{"compound": "pristine Cu(111) surface", "system": "reaction aniline → NHPh* + H* (dissociative adsorption), cell cross-section 0.88 nm² parallel to the surface", "method": "RPBE//r²SCAN+rVV10", "remark": "not checked against measurements", "E_ads of the unreacted molecule (negative = bound) [eV]": 0.53, "E(product) − E(separated reactants) [eV]": 1.63, "reaction energy for the lowest-energy site found, from separated reactants to product [eV]": 1.31}
{"compound": "H-passivated 4H-SiC(0001)", "system": "reaction SiCl2(g) + H* → SiHCl2* (insertion in a surface bond) at a surface Si atom, cell cross-section 0.98 nm² parallel to the surface", "method": "r²SCAN+rVV10", "remark": "not checked against measurements", "E_ads of the unreacted molecule (negative = bound) [eV]": -0.32, "E(product) − E(separated reactants) [eV]": -1.33}
{"compound": "clean Si(001)-2×1 with one Ge atom at the nearest top-layer site of the same type, not bonded to the site", "system": "reaction PH3(g) → PH2* + H* (dissociative adsorption) at the two atoms of one dimer (bare Si and bare Si), cell cross-section 2.36 nm² parallel to the surface", "method": "rev-vdW-DF2//r²SCAN+rVV10", "remark": "not checked against measurements; the adsorbed state is at another site", "E_ads of the unreacted molecule (negative = bound) [eV]": -1.19}
{"compound": "α-cristobalite SiO2(101) with 4.9 single silanols per nm²", "system": "etch step (*O)3GeF + H2O(g) → (*O)2GeF(OH) + *OH (H2O breaking the Ge-O back bond; Ge in place of the reacting Si atom), 1.63 nm² cell", "method": "RPBE//r²SCAN+rVV10", "remark": "not checked against measurements", "adsorption energy ΔE_ads of the unreacted species (more negative = more strongly bound) [eV]": -0.35, "energy change on forming the product from the separated reactants [eV]": 0.32, "energy of reaction from isolated reactants to product at the most favorable site sampled [eV]": 0.15}
{"compound": "adsorbate-free GaP(110)", "system": "reaction Al(CH3)3(g) → Al(CH3)2* + CH3* (dissociative adsorption; Al(CH3)2 goes to the P atom and CH3 to the Ga atom) at two bonded surface atoms (bare Ga and bare P), calculated in a cell of 1.25 square nanometers", "method": "rev-vdW-DF2//r²SCAN+rVV10", "remark": "not checked against measurements", "binding energy of the reactant to the surface (negative if bound) [eV]": -1.14, "E(product) − E(separated reactants) [eV]": -1.35}
{"compound": "H:InP(001)-2×2", "system": "reaction Zn(C2H5)2(g) + H* → ZnC2H5* + C2H6(g) (exchange with a surface group; the molecule's C atom bonds to the surface group's H atom, and the rest of the molecule stays on the surface) at a surface P atom, 1.39 nm² periodic cell with one H atom on every dimer", "method": "ωB97M-V//r²SCAN+rVV10", "remark": "not checked against measurements", "E_ads of the unreacted molecule (negative = bound) [eV]": -0.79, "reaction energy from separated reactants to separated products [eV]": -1.27, "reaction energy ΔE, separated reactants → adsorbed products (before desorption) [eV]": -1.62, "E_des (product) [eV]": 0.35}
{"compound": "Si(111) whose top-layer Si atoms each carry one H", "system": "etch step (*Si)3SiCl + Cl2(g) → (*Si)2SiCl2 + *SiCl (Cl2 breaking the Si-Si back bond), simulation cell with a 1.15 nm² cross-section parallel to the surface", "method": "r²SCAN+rVV10", "remark": "not checked against measurements", "adsorption energy E_ads prior to reaction, with negative values for exothermic adsorption [eV]": -0.23}
{"compound": "H-passivated InN(0001), except at the reaction site", "system": "reaction NH3(g) + CH3* → NH2* + CH4(g) (exchange with a surface group; the molecule's H atom bonds to the surface group's C atom, and the rest of the molecule stays on the surface) at a surface In atom, 0.75 ML H coverage, H on an adjacent In, 1.30 nm² surface cell", "method": "r²SCAN+rVV10", "remark": "not checked against measurements", "E_ads of the unreacted molecule (negative = bound) [eV]": -1.61, "reaction energy from separated reactants to separated products [eV]": -0.88, "reaction energy ΔE, separated reactants → adsorbed products (before desorption) [eV]": -1.23, "E_des (product) [eV]": 0.35}
{"compound": "a-Si2N2O (1.7 NH2 nm⁻², 3.4 OH nm⁻², 3.4 NH nm⁻²)", "system": "etch step (*NH)2(*O)Si(OH) + HCl(g) → (*NH)(*O)SiCl(OH) + *NH2 (HCl breaking the Si-N back bond), at the silicon atom that originally has 1.62 and 1.66 Å Si-O bonds and 1.70 and 1.73 Å Si-N bonds, losing the 1.73 Å bond, 1.18 nm² per cell", "method": "RPBE//r²SCAN+rVV10", "remark": "not checked against measurements; a proton is already shared or passed in the adsorbed state; one patch of a glass that a learned potential made; one site of one small amorphous model; the surface is metastable, as it has a lower form", "adsorption energy ΔE_ads of the unreacted species (more negative = more strongly bound) [eV]": -0.31}
{"compound": "fluorine-passivated β-Ga2O3(010) with 11.6 fluorine atoms per nm²", "system": "ligand transfer F* + SnCl4 → Cl* + SnFCl3, which hands Cl to a top Ga atom (originally bonded to 3 F and 2 O), simulation cell with a 1.37 nm² cross-section parallel to the surface", "method": "RPBE//r²SCAN+rVV10", "remark": "not checked against measurements; the surface is metastable, as it has a lower form", "adsorption energy E_ads prior to reaction, with negative values for exothermic adsorption [eV]": 0.14, "reaction energy from the separated reactants to the separated products [eV]": 0.08, "reaction energy before product desorption, relative to the separated reactants [eV]": 0.17, "reaction energy of the product desorption step [eV]": -0.09}
{"compound": "bare Ge(001)-2×1 surface", "system": "reaction Si2H6(g) → Si2H5* + H* (dissociative adsorption; Si2H5 goes to the Sn atom and H to the Ge atom) at neighbouring atoms of two dimers in one row (bare Ge and bare Sn), cell cross-section 2.56 nm² parallel to the surface", "method": "r²SCAN+rVV10", "remark": "not checked against measurements", "E_ads of the unreacted molecule (negative = bound) [eV]": -0.53, "E(product) − E(separated reactants) [eV]": -1.13}
{"compound": "pristine Mo(110) surface", "system": "reaction BH3 → BH2* + H* (dissociative adsorption), cell cross-section 1.12 nm² parallel to the surface", "method": "r²SCAN+rVV10", "remark": "not checked against measurements", "E_ads of the unreacted molecule (negative = bound) [eV]": -3.18, "E(product) − E(separated reactants) [eV]": -3.17, "reaction energy for the lowest-energy site found, from separated reactants to product [eV]": -3.49}
{"compound": "hydroxylated monoclinic HfO2(001) with 7.6×10¹⁴ cm⁻² bridging OH groups", "system": "reaction O-HfCl3* + H2O → O-HfCl2(OH)* + HCl (co-reactant's ligand exchange; following O-H* + HfCl4 → O-HfCl3* + HCl; the grafted Hf is bonded to two O and one OH of the surface; one surface proton has also moved), cell cross-section 1.06 nm² parallel to the surface", "method": "rev-vdW-DF2//r²SCAN+rVV10", "remark": "not checked against measurements", "E_ads of the unreacted molecule (negative = bound) [eV]": -1.05, "reaction energy from separated reactants to separated products [eV]": 0.31, "reaction energy for the lowest-energy site found, between separated reactants and separated products [eV]": -0.08}
{"compound": "clean MgO(100)", "system": "reaction HfCl4 → HfCl3* + Cl* (dissociative adsorption), cell cross-section 1.41 nm² parallel to the surface", "method": "rev-vdW-DF2//r²SCAN+rVV10", "remark": "not checked against measurements", "E_ads of the unreacted molecule (negative = bound) [eV]": -2.04}
{"compound": "fluorinated anatase TiO2(101), with 5.2 terminal F and 5.2 bridging F per nm²", "system": "etch step *TiF2 + HCl(g) → *TiF2-Cl + H (on 1 F) (HCl splitting its H-Cl bond), computational cell spanning 1.16 nm² in the surface plane", "method": "rev-vdW-DF2//r²SCAN+rVV10", "remark": "not checked against measurements", "adsorption energy ΔE_ads of the unreacted species (more negative = more strongly bound) [eV]": -0.18, "energy of the same dissociation (from the separated reactants to its lowest product found, which may be bonded otherwise than in the equation) [eV]": 0.83}
{"compound": "clean Ge(001)-2x1 with its in-plane lattice constant changed by −3.0%", "system": "reaction SiH2Cl2(g) → SiHCl2* + H* (dissociative adsorption) at the two atoms of one dimer (bare Ge and bare Ge), cell cross-section 2.41 nm² parallel to the surface", "method": "rev-vdW-DF2//r²SCAN+rVV10", "remark": "not checked against measurements", "E_ads of the unreacted molecule (negative = bound) [eV]": -0.38, "E(product) − E(separated reactants) [eV]": -1.37}